Calculated properties

Sc3Te [P4/mmm] by DFT-r2SCAN -> net magnetic moment μ 0.01 Bohr magnetons per atom
Mo2Cr4Ge3C3 [C2/c] by DFT-r2SCAN -> net magnetic moment μ 0.00 Bohr magnetons per atom
La3MnGa5O14 [P321] by r²SCAN+U -> net magnetic moment μ 0.00 Bohr magnetons per atom
PdInTeO6 [P42nm] by DFT-r2SCAN -> net magnetic moment μ 0.11 Bohr magnetons per atom
HgCd2NpO6 [R3] by DFT-r2SCAN -> net magnetic moment μ 0.00 Bohr magnetons per atom
TiFeIrGa [F-43m] by DFT-r2SCAN -> net magnetic moment μ 0.00 Bohr magnetons per atom
Li3Al2VO6 [C2/m] by r²SCAN+U -> net magnetic moment μ 0.00 Bohr magnetons per atom
Eu5Nb4O15 [P-3m1] by DFT-r2SCAN -> net magnetic moment μ 0.29 Bohr magnetons per atom